Calculated properties

Calculations on a neutral N interstitial in Hf9Re4O3 in P63/mmc (32-atom cell) with GGA-PBEsol (remark: doubtful: a label or description may not fit the structure that was computed) yield an electronic DOS in a window of about ±0.4 eV centered on the Fermi energy of 0.598 states/eV per atom.

With GGA-PBEsol, we obtain for α-MoB(100) surface (4.7 Å slab) a vacuum work function of 4.35 eV.

With r2SCAN meta-GGA, we obtain for iron substituting for molybdenum (FeMo) (site 2 of 2) in ZrMo2ReS8 in #25 (1 of 4 replaced) (remark: doubtful: it includes the strain energy of another functional's geometry) a substitutional energy of 1.93 eV.

With r2SCAN meta-GGA, we obtain for YScN2(001) surface in #141 (9.3 Å slab) a surface formation energy of 1.17 J m⁻².

With r2SCAN meta-GGA, we obtain for the (100) surface of Ag3Te in I4/mmm (4.3 Å film) a VBM depth below vacuum of 4.16 eV.

Calculations on a neutral tin vacancy defect (VSn) (site 1 of 2) in CsKCdSn in #38 (32-site supercell, all Δμ = 0 relative to the elemental phases) with r2SCAN meta-GGA (remark: doubtful) yield an energy of formation of 1.61 eV.

Calculations on the (11-20) surface of LaFe2Si in R-3m (4.0 Å film) with HSE06 hybrid DFT yield a calculated bandgap energy of 0.00 eV.

Calculations on a neutral Si vacancy in Sr2Mg2SiGe in P4mm (24-atom cell, from the pure elements) with HSE06 hybrid DFT (remark: doubtful: it includes the strain energy of another functional's geometry) yield an energy of formation of 2.50 eV.

Calculations on RaZnPF(100) surface in #129 (8.3 Å slab) with HSE06 hybrid DFT yield a nearest-neighbor distance averaged over all atoms of 2.510 Å, a film thickness t from the outermost nuclear positions of 6.641 Å and a minimum nearest-neighbour distance of 2.346 Å.

With HSE06 hybrid DFT, we obtain for Te substituting for Ga in rhombohedral LaGaO3 in R-3c (1 in 6) a calculated widest gap in the density of states around E_F of 1.072 eV, a calculated gap between the highest occupied and lowest unoccupied levels of 1.072 eV, a net spin magnetisation per cell of 1 μB and a maximum local spin moment of 0.457 μB. Experiment gives undoped LaGaO3 (orthorhombic perovskite, Pnma) a band gap of 4.4 eV.

Calculations on β-LiAlH4(001) surface (7.8 Å slab) with HSE06 hybrid DFT yield an E_vac − E_CBM of 1.84 eV.

Calculations on Sc2Ge3S3Te3 in R3m with rVV10 yield an electronic DOS in a window of about ±0.4 eV centered on the Fermi energy of 0.330 states/eV per atom.

Calculations on BaNi2SnSb(100) surface in #129 (4.5 Å slab) with r2SCAN meta-GGA yield a surface formation energy of 0.71 J m⁻².

With PET-MAD-S 1.6 (machine-learned potential), we obtain for a neutral vanadium-on-rhodium antisite in V7Rh in #229 (supercell size: 32 atoms, chemical potential limit: Rh-rich) an energy of formation of 1.38 eV.

Calculations on Ti6RhCu(100) surface in #139 (8.5 Å slab) with r2SCAN meta-GGA yield a nearest-neighbor distance averaged over all atoms of 2.609 Å, a film thickness t from the outermost nuclear positions of 6.414 Å and a minimum nearest-neighbour distance of 2.521 Å.

Calculations on the (100) surface of NpPd2Si2 in I4/mmm (4.0 Å film) with HSE06 hybrid DFT (remark: not the ground state; doubtful: it includes the strain energy of another functional's geometry) yield a surface formation energy of 1.50 J m⁻².

With v2-sregTM, we obtain for Ta6WMo5 in #71 an electronic DOS in a window of about ±0.4 eV centered on the Fermi energy of 0.772 states/eV per atom.

Calculations on a nanosheet of Al2Se5 in #12 (1L) with rVV10 yield a formation energy per atom of -0.49 eV atom⁻¹.

Calculations on the (001) surface of Y6Ru5Ag in Immm (21.5 Å film) with r2SCAN+D3(BJ)+SOC yield a vacuum work function of 3.60 eV.

Calculations on a neutral hydrogen interstitial defect (H_i) in NbVCu2Ge4 in #99 (32-site supercell, all Δμ = 0 relative to the elemental phases) with PET-OMAD-S (machine-learned potential) yield an energy of formation of 0.44 eV.

With PET-OMat-S (machine-learned potential), we obtain for Fe5Co3Pd2(101) surface in #123 (8.1 Å slab) a surface formation energy of 2.23 J m⁻².

Calculations on a nanosheet of 4H-PbI2 (2 layers thick) with r2SCAN+rVV10 yield an E_vac − E_CBM of 3.77 eV.

With GGA-PBEsol, we obtain for the (100) surface of FePt4Ni3 in I4/mmm (3.8 Å film) a net magnetization of 0.89 Bohr magnetons per atom.

With GGA-PBEsol, we obtain for Ni substituting for Cu in AuCu2InSn4 in P-3m1 (1 in 8) an electronic DOS in a window of about ±0.4 eV centered on the Fermi energy of 0.425 states/eV per atom.